According to r²SCAN+SOC, TiMoCu (space group P4/nmm) has a density of electronic states g(E) within roughly 0.4 eV on either side of the Fermi level of 0.523 states/eV per atom.